r²SCAN+rVV10 gives tetragonal TaMoN (001)/tetragonal BaNb7O9 (001) a work of separation of 2.36 J/m^2, a smallest cross-interface atomic separation of 2.24 Å and a work function of the film minus that of the substrate of -0.41 eV.
r²SCAN+rVV10 predicts that P63/mmc Pt2Si3(10-10) on P21/c Ba2TiO4(001) (remark: this method failed a lab check: work of separation) has a work of separation of 1.06 J/m^2.
r²SCAN+rVV10 gives tetragonal MnO2 (100)/monoclinic Al2O3 (100) a work of separation of 0.92 J/m^2, a smallest cross-interface atomic separation of 1.83 Å and an interface dipole of 1.00 eV.
r²SCAN+rVV10 gives CoSi2 (111) with a RuAl (110) overlayer (remark: this method failed its lab check) a work of separation of 3.82 J/m^2, an effective work of adhesion min(W_sep, 2γ_metal) of 3.82 J/m^2 and a θ_c of 66 °.
r²SCAN+rVV10 predicts that cubic Sc3InN (100)/cubic YSe (100) has a work of separation of 1.14 J/m^2, a smallest cross-interface atomic separation of 2.76 Å and a work function of the film minus that of the substrate of 0.69 eV.
r²SCAN+rVV10 predicts that cubic CoSi2 (110)/tetragonal HgCdTe2 (112) [zincblende (110)] (remark: this method failed a lab check: work of separation) has a work of separation of 1.18 J/m^2.
r²SCAN+rVV10 gives K(110) on HfO2(111) (baddeleyite structure) (remark: this method failed a lab check: a work of adhesion's change between two substrates) a work of separation of 0.37 J/m^2, an effective work of adhesion min(W_sep, 2γ_metal) of 0.26 J/m^2 and a θ_c of 0 °.
r²SCAN+rVV10 gives cubic ZnSe (110)/tetragonal InGaP2 (100) [zincblende (110)], lattice match 3 a work of separation of 0.57 J/m^2, a min. cross-interface atomic distance of 2.31 Å and an interface dipole of -0.21 eV.
r²SCAN+rVV10 gives P4/nmm LaCuOSe(101) on R-3m KNdTe2(0001) a work of separation of 0.92 J/m^2, a smallest cross-interface atomic separation of 2.78 Å and an interface dipole of 0.83 eV.
r²SCAN+rVV10 predicts that tetragonal zirconia-structured HfO2 (001) with a TiAl (101) overlayer (remark: this method failed a lab check: a work of adhesion's change between two substrates) has a work of separation of 1.87 J/m^2, an effective work of adhesion min(W_sep, 2γ_metal) of 1.87 J/m^2 and a θ_c of 95 °.
r²SCAN+rVV10 gives NiSi2 (111) with a Pd (001) overlayer (remark: this method failed its lab check) a work of separation of 4.04 J/m^2, an effective work of adhesion min(W_sep, 2γ_metal) of 4.04 J/m^2 and a θ_c of 22 °.
r²SCAN+rVV10 gives orthorhombic YGe3 (001)/monoclinic SrAl4O7 (110) (remark: this method failed a lab check: work of separation) a work of separation of 1.61 J/m^2.